β-Si3N4(0001) with 6.0 NH2 and 6.0 NH per nm², band of the rock of CH3 bonded to C (mixed with the rock of CH2 bonded to C and N; the 3rd highest in wavenumber of 3 such; 2 modes per cell) at the reacting site after the step N-H* + Hf(NEtMe)4 → N-Hf(NEtMe)3* + HNEtMe, 1.5 nm² cell by r2SCAN+rVV10 (remark: the product may have lower forms) -> contribution of the assigned motion to the band 40 %
CH2CHC(O)CHCCHC on the (111) surface of rhodium by r2SCAN+rVV10//rev-vdW-DF2 (remark: the same calculation in rev-vdW-DF2 missed its lab check; the slab's lower magnetic state isn't used) -> formation energy relative to CH4(g), H2O(g) and H2(g) 7.42 eV